compound	case	functional	remark	log10 of the net rate per site in s⁻¹ at 150 °C, for this reaction in the absence of competing ones	log10 of the net rate per site in s⁻¹ at 250 °C, for this reaction in the absence of competing ones	log10 of the net rate per site in s⁻¹ at 350 °C, for this reaction in the absence of competing ones	log10 of the net rate per site in s⁻¹ at 450 °C, for this reaction in the absence of competing ones
methylated amorphous SiO2 as a model for SiOCH, with 2.8 Si–CH3 nm⁻² and 1.4 OH nm⁻²	reaction O-H* + BCl3 → O-BCl2* + HCl, A = 1.45 nm², P = 10 Pa	transition-state theory on HSE06-D3(BJ)//r2SCAN+rVV10	r2SCAN+rVV10 missed its lab check on sticking probabilities; one patch of a glass that a learned potential made; the slab may have a lower form	-0.8	-0.6	-0.5	-0.3